First-principles data

1. CaBe2P2 (P-3m1, trigonal), free holes: r2SCAN + spin-orbit coupling (remark: The undoped crystal's own electrons and holes change the coefficient by 10 μV/K or more up to 10¹⁸ per cm³ at 900 K, and the second set's often at heavier doping and lower temperature too. Those values hang on the gap, and on giving electrons and holes the same relaxation time. r2SCAN usually makes a gap too narrow. HSE06 gives these bands a gap of 1.36 eV) largest ratio of power factor to scattering time at 300 K 6.2 ×10¹⁰ W/(m K² s), largest ratio of power factor to scattering time at 600 K 17 ×10¹⁰ W/(m K² s), largest ratio of power factor to scattering time at 900 K 31 ×10¹⁰ W/(m K² s)